[a calculation of effective masses (r²SCAN on HSE06's structure, without spin-orbit coupling)] Al₂Pb₂Ba₂O₇ in P3̄m1: hole mass in the lightest direction = 1.98 mₑ, hole mass in the heaviest direction = 4.22 mₑ, holes' distance to the next band at their edge = 0.31 eV, electrons' least distance to the next band, among the states near their edge = 1.69 eV, holes' least distance to the next band, among the states near their edge = 0.15 eV
[a calculation of effective masses (r²SCAN on HSE06's structure, without spin-orbit coupling)] Ga₂ScN₃ in Cmc2₁: hole mass in the lightest direction = 2.20 mₑ, hole mass in the heaviest direction = 12.29 mₑ, holes' distance to the next band at their edge = 0.38 eV, electrons' least distance to the next band, among the states near their edge = 0.18 eV, holes' least distance to the next band, among the states near their edge = 0.07 eV